DFT results

HSE06 gives ordered K0.5Na0.5MgSn2O5F in C2/m an electron effective mass of 0.44 m_e.
PBEsol predicts that Ba3Sr3Zn2 in Immm has a bulk modulus of 15 GPa.
LDA predicts that O8Sr6Zr in Fm-3m has a mean electronic relative permittivity of 3.696, a long-wavelength refractive index (mean over directions) of 1.922 and a birefringence (extraordinary less ordinary index) of 0.000.
r2SCAN predicts that GePb3Sn4 in Pmm2 has a formation energy of 0.12 eV/atom.